bare TiN(100), reaction SiCl3* → SiCl2* + Cl* (further dissociation; following Si2Cl6 → SiCl3* + SiCl3*; the grafted Si is bonded to no atom of the surface; SiCl3 = trichlorosilyl), 1.16 nm² cell
functional: transition-state theory on RPBE//r2SCAN+rVV10
remark: not checked against measurements; its electronic state is in doubt
log10 of k in 1/s for the activated step at a temperature of 100 °C: 2.6
log10 of k in 1/s for the activated step at a temperature of 200 °C: 4.8
log10 of k in 1/s for the activated step at a temperature of 300 °C: 6.3
log10 of k in 1/s for the activated step at a temperature of 400 °C: 7.3

amorphous In-Ga oxide (In:Ga = 1:2), Ga atom (bonded to 5 O; 2.96 Å from the defect) at interstitial H (charge -1; as a hydroxyl; nearest metals Ga at 2.4 Å, Ga at 2.6 Å, In at 2.7 Å, Ga at 2.9 Å and In at 2.9 Å)
functional: DFT (r2SCAN)
remark: not checked against measurements; a learned potential made the glass; metals trap two of the electrons, and in HSE06 such forms are almost never as stable as charge +1; includes a lasting rearrangement of the glass; without the cell's charged background, about 0.2 eV higher per unit of positive charge; with the core hole its sign may differ
initial-state ΔBE(Ga 1s) vs. the Ga mean in the defect-free film: 0.16 eV
change in the atom's initial-state Ga 1s binding energy on introducing the defect: 0.39 eV

Lu2Ni2Al (space group Immm)
functional: TASK
remark: not checked against measurements
ρ₀λ product along a (constant mean free path approximation): 9.35 ×10⁻¹⁶ Ω m²
b-axis ρ₀λ figure of merit in the constant-mean-free-path approximation: 29.3 ×10⁻¹⁶ Ω m²
(ρ₀λ)_c, constant mean free path: 13.1 ×10⁻¹⁶ Ω m²
ρλ averaged over directions at constant λ: 13.8 ×10⁻¹⁶ Ω m²

cubic yttrium(III) oxide, Ge_{Y}-Si_{Y} complex, charge -2, C1 symmetry, local vibrational mode: the 3rd highest of 3, mainly a stretch of O-Si
functional: HSE06 at r2SCAN's lattice
remark: its lab check passed, but had no case like this
mode frequency (harmonic): 721 cm-1

CCF₃ on Rh(100)
functional: rev-vdW-DF2
shortest C–Rh bond length between adsorbate and surface: 2.10 Å
intra-adsorbate C–C bond length: 1.52 Å
C–F bond length in the adsorbate: 1.36 Å

reaction of Zr(N(CH₃)₂)4 with Si₂H₆ in the gas phase to give ZrH(N(CH₃)₂)3 and CH₃N(CH₃)SiH₂SiH₃
functional: PBE0-D3(BJ)//ωB97X-D3(BJ)
remark: not checked against measurements
298 K reaction enthalpy: 55.7 kJ mol⁻¹

monoclinic zirconium oxide, In_{Zr}, charge +1, spin 1, about C1 symmetry, nucleus: O with 3 Zr at 2.10 to 2.17 Å and 1 O at 2.32 Å, 5.07 Å from the atom with the most spin
functional: hybrid DFT (HSE06)
remark: a lower, rearranged state exists
¹⁷O Fermi contact term: -24.2 MHz
¹⁷O dipolar hyperfine coupling T (A∥ = a_iso + 2T): -24.2 MHz
¹⁷O nuclear quadrupole coupling e²Qq/h: -4.59 MHz
EFG asymmetry (Vxx − Vyy)/Vzz: 0.26
integrated spin magnetization in the atom's Voronoi volume: 0.297 electrons
l = 0 projected spin population in the atom's PAW sphere: 0.008 electrons

Nb2N (space group P-31m), Mn migration by the vacancy mechanism, on Nb's site, paired with a vacancy of Nb
functional: PBEsol on r2SCAN geometries
remark: the same calculation in r2SCAN missed its lab check
Ea for diffusion at constant cv: 2.34 eV